NiPSe3 in C2/m, No. 12, two-dimensional structure, 1 layer by r²SCAN+rVV10 (remark: not the ground state) => electron affinity χ 4.67 eV
ZnBi2F12, neutral F vacancy (site 1 of 6) in a sheet, 30-atom cell by r2SCAN meta-GGA (remark: doubtful) => electron affinity χ 8.25 eV
LiYS2 in I41/amd, (101) surface, 9.7 Å film by WC => electron affinity χ 3.33 eV
ScOBr, neutral Sc-on-Br antisite in a sheet, 24-atom cell by HSE06 hybrid DFT (remark: doubtful) => electron affinity χ 2.62 eV
AuCoS2 in P63/mmc, (11-20) surface, 8.3 Å film by HSEsol => electron affinity χ 5.17 eV
ordered Sn0.2Ge0.8S0.4Te0.6(11-20) in R3m, No. 160, 8.1 Å film by r2SCAN meta-GGA => electron affinity χ 3.95 eV
In2GaTeSe2, neutral V_{Ga} defect (next to 1 In and 3 Te) in a sheet, 36-atom cell by HSE06 hybrid DFT (remark: doubtful) => electron affinity χ 5.46 eV
ordered In0.2Al0.8N(100) in I-4, No. 82, 7.1 Å film by PBEsol+D3 => electron affinity χ 5.23 eV
CuInTe2 in Pmn21, (100) surface, 4.4 Å film by r2SCAN meta-GGA => electron affinity χ 3.90 eV
Tl2HSBr in P21/m, (100) surface, 6.0 Å film by HSEsol => electron affinity χ 2.54 eV
Mg2NiO3 (magnesium nickel oxide) in P-3m1, No. 164, (11-20) slab, 6.0 Å film by HSE06 hybrid DFT => electron affinity χ 2.55 eV
wurtzite CdSe(10-10), 7.5 Å film by HSE06@PBE => electron affinity χ 4.16 eV [measured: CdSe (wurtzite, P63mc): electron affinity = 4.95 eV (300 K)]